First-principles data

The reaction C4H9S* + H2O → BuSH + OH* at a full inhibitor layer of butanethiol (bound by BuSH + OH* → C4H9S* + H2O; 5.7 per nm²) on wurtzite CoO(0001) with 5.7 bridging OH per nm² (a model of native cobalt oxide) (in-plane cell area 1.40 nm², pressure of the gas 10 Pa) was studied in transition-state theory on optB88-vdW//r2SCAN+rVV10 (remark: r2SCAN+rVV10 missed its lab check on layers' densities and losses; includes a rearrangement of the surface; may be too slow, as its settled product isn't used; this method nearly closes the oxide's gap), where its log10(net TOF / s⁻¹) at 150 °C, without competing reactions equals -10.3, its log10(net TOF / s⁻¹) at 250 °C, without competing reactions equals -7.0, its log10(net TOF / s⁻¹) at 350 °C, without competing reactions equals -4.9 and its log10(net TOF / s⁻¹) at 450 °C, without competing reactions equals -3.3. Within optB88-vdW//r2SCAN+rVV10, the reaction O-H* + MoO2Br2 → O-MoO2Br* + HBr on disordered RuO2 layer on Ru(0001), with 3.8 OH per nm² (a model of ruthenium's native oxide) (1.57 nm² cell) (remark: not checked against measurements; its electronic state is in doubt; one patch of a glass that a learned potential made; the product isn't quite the equation's) is found to have a reaction energy to the adsorbed products, relative to the separated reactants of -1.06 eV and a reaction energy including product desorption, relative to the separated reactants of -0.42 eV.